| Compound | Space group | System | Functional | Remark | Result |
|---|---|---|---|---|---|
| hexagonal La2O3 | P-3m1 | C on La's site, net spin 1 μB at charge +2 and 0 μB at charge +1 | r²SCAN | the same atoms are lower as another defect; such energies were too low in their lab check | vertical emission energy if radiative (electron capture at charge +2) 2.98 eV |
| amorphous Ga-Zn oxide (Ga:Zn = 1:1) | - | O atom (bonded to 2 Ga and 1 Zn; 3.65 Å from the defect) at interstitial H (charge -1; as H on metal; nearest metals Zn at 1.6 Å, Zn at 1.8 Å, Ga at 2.8 Å, Zn at 2.9 Å and Zn at 2.9 Å) | r²SCAN | such values missed their lab check; a learned potential made the glass; usually not the lowest form at this charge | quadrupole coupling C_Q of ¹⁷O 5.79 MHz; field-gradient asymmetry η 0.55 |
| CO2 adsorbed on hydroxylated monoclinic HfO2(001), with 7.6 bridging OH per nm² | - | coverage 0.95 per nm², intact | rev-vdW-DF2//r2SCAN+rVV10 | not checked against measurements; a bond of the surface opens | adsorption energy (negative if bound) -0.49 eV |
| α-cristobalite SiO2(101) surface with 4.9 single silanol groups per nm² | - | N atom (in C4H11N2Sb; bonded to 2 C and Sb) of the adsorbed product of the step O-Sb(NMe2)2* + H → O-Sb(NMe2)(NMeCH2)* + H2 (earlier: Sb(NMe2)3 binds at O-H and loses NMe2 as HNMe2), surface coverage 0.61 nm⁻² | HSE06 ΔSCF on r2SCAN+rVV10 geometries | not checked against measurements; the product may have lower forms; less sure, as electrons probably drifted into a level that the hole pulls down | core-level N 1s binding-energy shift (relative to N bonded to 2 C and Sb in gaseous Sb(NMe2)3) 1.20 eV |
| diamond cubic Si | Fd-3m | Au on Si's site next to Ga on Si's site, charge -1, spin 1/2, about Cs symmetry, nucleus: Si with 3 Si at 2.34 to 2.37 Å and 1 Ga at 2.39 Å, 4.49 Å from the atom with the most spin, mean of 2 alike | r2SCAN on HSE06 geometries | the isotropic part lacks core polarization | isotropic ²⁹Si hyperfine coupling a -13.7 MHz; axial ²⁹Si hyperfine coupling b (A∥ = a + 2b) -2.96 MHz |
| amorphous indium gallium oxide with an atomic In:Ga ratio of 1:2 | - | O atom (neighbours Ga at 1.95 Å (which has 5 O), Ga at 1.99 Å (5 O), In at 2.15 Å (5 O), In at 2.49 Å (5 O); 2.69 Å from the defect) at an O vacancy holding one H (charge +1; as H on metal; the missing O was bonded to 3 In and 1 Ga; nearest metals Ga at 1.9 Å, In at 2.1 Å, In at 2.3 Å, In at 2.7 Å and In at 3.6 Å) | LAK ΔSCF on r2SCAN geometries | not checked against measurements; a learned potential made the glass; without the cell's charged background, about 0.2 eV higher per unit of positive charge | core-level O 1s binding-energy shift (relative to its element's mean in the defect-free film) 0.29 eV |
| bare (110)-oriented W | - | band of the rock of CH2 bonded to C and S (mixed with the rock of CH3 bonded to C; one mode per cell) at the reacting site after the step EtSH → SEt* + H* (EtSH dissociates at a bond to H), 1.1 nm² supercell | PBEsol | such values missed their lab check in r2SCAN+rVV10; the product may have lower forms | harmonic wavenumber 730 cm-1 |
| amorphous phase of In-Ga-Zn-O with 2:3:1 cation stoichiometry | - | In atom (bonded to 5 O at 2.10 to 2.20 Å), undefected host, quenched structure no. 7 | HSE06 on r2SCAN geometries | such values missed their lab check, which had only other elements; a learned potential made the glass | quadrupole coupling C_Q of ¹¹⁵In 213 MHz |
| single Au atom adsorbed at the B step edge (triangular microfacet) of Al(111) | - | - | transition-state theory on PBEsol with r2SCAN+rVV10's prefactor | the same calculation in r2SCAN+rVV10 missed its lab check on barriers | rate per path of hopping along the step's foot (25 °C) 190 s⁻¹; rate per path of hopping along the step's foot (100 °C) 20000 s⁻¹; rate per path of hopping along the step's foot (250 °C) 3.8e+06 s⁻¹; rate per path of hopping along the step's foot (400 °C) 7e+07 s⁻¹ |
| substitutionally Nb-doped MgZnO2 (Pmc21), Nb_Zn on 3.12% of the Zn sites, 6.6×10²⁰ cm⁻³ | - | ordered alloy, neutral dopants in a periodic supercell, undoped r2SCAN lattice parameters, without SOC | TASK on r2SCAN geometries | not checked against measurements | calculated mean energy of the majority-spin impurity band in the gap (above the valence band edge) 3.15 eV; calculated bottom of the majority-spin impurity band in the gap (above the valence band edge) 3.14 eV; calculated top of the majority-spin impurity band in the gap (above the valence band edge) 3.16 eV; filling of the majority-spin impurity band in the gap 100 %; share on Nb of the majority-spin impurity band in the gap 81 %; share on Nb's neighbors of the majority-spin impurity band in the gap 15 % |
| the gas-phase protolysis Sc(Me-amd)Cp2 + CH3OH → Sc(CH3O)Cp2 + HMe-amd | - | HMe-amd: N,N'-dimethylacetamidine, Me-amd: N,N'-dimethylacetamidinate | ωB97X-D3(BJ) | - | reaction entropy at 298 K and 1 bar 20.3 J/(mol K); zero-point contribution to the reaction enthalpy 2.4 kJ/mol |
| Si28B6P4O75 glass (a borophosphosilicate with Si, B and P in the atomic proportions 14:3:2) | - | reaction P-O + HCl → P-Cl + H-O of one molecule with one P-O bond, at a representative 1.56 Å P–O bond, attacked P coordinated by 4 O, leaving O by 1 P and 1 Si, P–O–Si angle 138° | r2SCAN+rVV10 | the glass is a bond-switching model; rough, as the saddle's unstable mode wasn't resolved | zero-point correction to the transition-state energy (relative to the free gas and the empty glass) 0.08 eV |
| titanium aluminide | P4/mmm, no. 123 | L1₀, uniaxial compressive stress along [100], all other stress components zero | r²SCAN | run without spin, though a magnetic state lies lower at the highest stress | distance between the Ti-Al neighbours that the load stretches most (at 0% compressive strain) 2.842 Å; distance between the Ti-Al neighbours that the load stretches most (at 0.8% compressive strain) 2.849 Å; distance between the Ti-Al neighbours that the load stretches most (at 2% compressive strain) 2.861 Å; distance between the Ti-Al neighbours that the load stretches most (at 4% compressive strain) 2.884 Å; distance between the Ti-Al neighbours that the load stretches most (at 6% compressive strain) 2.907 Å; distance between the Ti-Al neighbours that the load stretches most (at 8% compressive strain) 2.932 Å |
| zirconium silicate | I41/amd, no. 141 | N_O, M_tot = 1 μ_B at q = 0, M_tot = 0 μ_B at q = -1 | HSE06 | such values missed their lab check | relaxation energy (charge 0, from the geometry of charge -1) 1.25 eV; Huang Rhys factor (charge 0, from the geometry of charge -1) 26; effective phonon energy (charge 0, along the 0/-1 configuration coordinate) 42 meV; relaxation energy (charge -1, from the geometry of charge 0) 1.24 eV; Huang Rhys factor (charge -1, from the geometry of charge 0) 24; effective phonon energy (charge -1, along the 0/-1 configuration coordinate) 45 meV |
| a single In adatom on bare θ-TaN(0001), ending in Ta | - | - | transition-state theory on r2SCAN+rVV10 with rev-vdW-DF2's prefactor | this method missed its lab check on barriers; the program warned about an electronic state; the slab's magnetism may be an artefact | rate per path of hopping in the easiest direction (25 °C) 1.9e+10 s⁻¹; rate per path of hopping in the easiest direction (100 °C) 4.5e+10 s⁻¹ |
| surface reaction H2O2(ads) → 2 OH(ads) on Rh(111) with 1.9 preadsorbed Cp ligands per nm² | - | 1.57 nm² surface supercell | RPBE//rev-vdW-DF2 | - | activation barrier from the adsorbed reactant 0.04 eV; reverse activation barrier from the separately adsorbed products 2.48 eV |
| SiO2-capped Si0.75Ge0.25(001) pseudomorphically strained to silicon | - | Si dangling bond (backed by two Si and one Ge, a model of the Pb1 centre) with added OH (charge 0; 0.2 Å into the amorphous SiO2 from the interface; nearest its centre are O at 0.5 Å, H at 1.0 Å and Si at 1.3 Å) in a stack | PBEsol on HSE06 geometries | atoms' shifts narrowly missed their lab check; one small model of the interface; the alloy is an ordered stand-in | initial-state Si 2p binding-energy shift caused by the defect (one atom 1.3 Å from the defect's centre) 0.54 eV; initial-state O 1s binding-energy shift caused by the defect (one atom 2.5 Å from the defect's centre) 0.42 eV; initial-state Si 2p binding-energy shift caused by the defect (one atom 2.9 Å from the defect's centre) -0.11 eV; initial-state Si 2p binding-energy shift caused by the defect (one atom 3.0 Å from the defect's centre) -0.06 eV; initial-state O 1s binding-energy shift caused by the defect (one atom 3.0 Å from the defect's centre) 0.00 eV; initial-state O 1s binding-energy shift caused by the defect (one atom 3.1 Å from the defect's centre) -0.10 eV |
| germanium (space group Fd-3m) substitutionally doped with oxygen to 3.4×10²⁰ atoms/cm³ (0.781 atomic percent) | - | periodic array of neutral dopants, at the undoped r2SCAN lattice, site symmetry mm2, no spin-orbit coupling, conduction band edge taken at L | TASK on r2SCAN geometries | not checked against measurements; another form is close in energy, and other methods may prefer it; its carriers are neither clearly free nor bound; the valence band edge is ill-defined | calculated mean energy of the impurity band in the gap (above the valence band edge) 0.21 eV; calculated bottom of the impurity band in the gap (above the valence band edge) -0.04 eV; calculated top of the impurity band in the gap (above the valence band edge) 0.46 eV; filling of the impurity band in the gap 3 %; share on O of the impurity band in the gap 3 %; share on O's neighbors of the impurity band in the gap 37 % |
| HF2⁻-induced splitting of the Si–N bond of the water-solvated silicon nitride cluster SiF3-NHSiF3 | - | 3 additional explicit H₂O, etchant at 1 mol L⁻¹, associative reaction path | LC-ωPBE-D3(BJ)/SMD//B3LYP-D4 | this method missed its lab check; the change with temperature is unreliable; ωB97M-V's Si-N barriers are far below those from measured etch rates | log10 of the Eyring rate per bond in s⁻¹ (80 °C, 1 mol/L of etchant) 7.1 |
| TS-2 of aqueous HF2⁻ attack, with NH4⁺, cleaving the In–O bond in In(OH)2(H2O)-OIn(OH)2(H2O), an In2O3 cluster model | - | 3 further explicit waters, etchant at 1 mol/L, its parts already together, a path on which the metal first binds the new group; at this point: In-F forms | ωB97M-V/SMD//B3LYP-D4 | - | In-O Wiberg bond order (bond to the leaving group) 0.40; intrinsic atomic orbital charge on the central In 1.57 e; intrinsic atomic orbital charge on the leaving O -0.91 e; In-F Wiberg bond order (forming bond) 0.14 |
| AlTi2C | P63/mmc, no. 194 | Sb diffusion via vacancies, substitutional on the Al site, paired with V_Al | r²SCAN | - | magnetic moment of Sb (at the transition state) 0.03 μB; relaxation volume (at the transition state) 4.4 Å³; shortest Sb-Ti distance (at the transition state) 2.87 Å; shortest Sb-Al distance (at the transition state) 2.98 Å |
| wurtzite GaN | P63mc | P on N's site next to interstitial Ga, net spin 0 μB at charge +3 and 1 μB at charge +2, in a metastable form at charge +3 | HSE06 | one charge is never the lowest (negative U) | transition level above valence band (+3/+2) 1.88 eV; transition level below conduction band (+3/+2) 1.33 eV |
| reaction Sc(N(CH3)2)2* → Sc(CH3NCH2)(N(CH3)2)* + H* on Sc/Si-terminated ScSi(010) (axes c < a < b) | - | - | rev-vdW-DF2 | this method missed its lab check; the barrier may be too low, as DFT didn't follow the whole path | activation barrier from the adsorbed reactant 0.54 eV |
| gaseous GeMe3(OSiH3) | - | name: trimethyl(siloxy)germane | G0W0@ωB97X-D3(BJ)//ωB97X-D3(BJ) | - | binding energy of occupied level 7 (counted from the highest, with levels of like energy grouped) 14.3 eV; binding energy of occupied level 8 (counted from the highest, with levels of like energy grouped) 14.7 eV; binding energy of occupied level 9 (counted from the highest, with levels of like energy grouped) 16.4 eV; binding energy of occupied level 10 (counted from the highest, with levels of like energy grouped) 18.2 eV |
| bare (110) face of NiAl | - | C atom (in a molecule with no bond to the surface; bonded to H, 2 C and Pt; one of 4 alike) of intact adsorbed Pt(MeCp)Me3, surface coverage 1.08 nm⁻² | r2SCAN on r2SCAN+rVV10 geometries | - | Bader charge of C (ground state) -0.13 e; Bader charge of C (with the core hole, counting its charge) -1.23 e; adsorbate's gain of Bader electrons with the core hole (which overstates the charge transfer) 0.36; range of the initial-state C 1s shifts over the like atoms (highest less lowest) 0.29 eV |
| bare Pd(111) | - | reaction MoCl5 → MoCl4* + Cl* (dissociative adsorption), 1.05 nm² cell | transition-state theory on r2SCAN+rVV10 | this method missed its lab check on barriers; r2SCAN+rVV10's magnetism here may be an artefact | log10 of the rate constant of crossing the barrier in s⁻¹ (from the adsorbed state, 100 °C) 11.0; log10 of the rate constant of crossing the barrier in s⁻¹ (from the adsorbed state, 200 °C) 11.4; log10 of the rate constant of crossing the barrier in s⁻¹ (from the adsorbed state, 300 °C) 11.7; log10 of the rate constant of crossing the barrier in s⁻¹ (from the adsorbed state, 400 °C) 11.9 |
| gas-phase formation of HfH4 and SiH3OCH3 from HfH3(CH3O) and SiH4 via ligand exchange | - | - | r2SCAN-D4//ωB97X-D3(BJ) | not checked against measurements; the saddle lies below the separated products | activation enthalpy at 298 K (from separated reactants, singlet path) 66.6 kJ/mol |
| Si3Ge (P-4m2) with Sb on 1.04% of the Si sites (3.8×10²⁰ cm⁻³) | - | ordered alloy, periodic array of neutral dopants, site beside 2 Si and 2 Ge, at the undoped r2SCAN lattice, site symmetry mm2, no spin-orbit coupling | HSE06 on r2SCAN geometries | this method missed its lab check; another form is close in energy, and other methods may prefer it | optical effective mass along c (undoped host with as many electrons in rigid bands) 0.350 m_e; optical effective mass perpendicular to c (undoped host with as many electrons in rigid bands) 0.470 m_e |
| non-crystalline Zn2SiO4 | - | reaction Si-O + NH3 → Si-NH2 + H-O of one molecule with one Si-O bond, for cleavage of one typical Si–O bond of length 1.61 Å, Si center bound to 4 O, departing O bound to 1 Si and 2 Zn, angles at O of 108° and 143° to the bond | r2SCAN+rVV10 | barely checked against measurements; a learned potential made the glass; other bonds change too; probably about 0.2 eV too low, to judge by coupled cluster on molecules; the search is unsure in glasses with a metal; includes the molecule's move from another atom, where it may react more easily; the attacked bond doesn't fully break | activation barrier (from the molecule's lowest state beside the bond) 1.75 eV |
| Ge(100)(2×1) with two I atoms per dimer (one on each Ge) | - | etch step (*Ge)2(*GeI)GeI + H2O(g) → (*Ge)2(*GeI)Ge(OH) + HI(g) (H2O replacing I), 1.28 nm² supercell | RPBE//r2SCAN+rVV10 | r2SCAN+rVV10 missed its lab check on barriers | activation barrier (from the adsorbed state) 0.93 eV; transition-state energy (relative to the separated reactants) 1.27 eV; reverse barrier (from the adsorbed products) 0.90 eV; overall barrier (largest rise from any state to a later one, desorption included) 1.27 eV |
| thermal ALD of NiSi on Ni/Si-terminated NiSi(010) (axes b < a < c) from NiCp(NO), then SiH3Cl | - | doses: 10 Pa for 2 s then 100 Pa for 10 s, with 5 s purges | a mean-field microkinetic model on r2SCAN+rVV10//rev-vdW-DF2 (worse than guessing on published processes) | this model missed its lab check; growth from the precursor alone may be false; the model has no sink for the precursor's carbon, so any that stays limits growth; no growth of NiSi, with solid Si3N4 favoured; that may be false, as this functional puts deposition too far uphill | net Ni growth per cycle (400 °C) 0.00 atoms/nm²; net Si growth per cycle (400 °C) 0.0056 atoms/nm² |
| CH3CHI* on tmm-precovered Ru(0001) (2.9 tmm/nm²) | - | 1.02 nm² cell, tmm: trimethylenemethane | r2SCAN+rVV10//rev-vdW-DF2 | the same calculation in rev-vdW-DF2 missed its lab check on clean surfaces | formation energy (against CH4(g), HI(g) and H2(g)) 1.55 eV; change in adsorption energy from the clean surface (positive if weaker) -0.38 eV |